DFT results

| Formula | System | Functional | Remark | Bader charge on the attacked Ta atom [e] | Bader charge q(O) of the leaving atom [e] | Bader charge of the nitrogen from the molecule [e] | Bader charge on the transferred H atom [e] |
|---|---|---|---|---|---|---|---|
| Ta2O5 glass | reaction Ta-O + NH3 → Ta-NH2 + H-O of one molecule with one Ta-O bond, activated complex for one scissile bond (2.04 Å, chosen for a low TS), attacked Ta center bound to 6 O, leaving-group O to 2 Ta at 159° to the scissile bond | r²SCAN+rVV10 | a learned potential made the glass; other bonds change too; the attacked bond doesn't fully break; a higher saddle may lie on the way | 2.92 | -1.22 | -1.44 | 0.61 |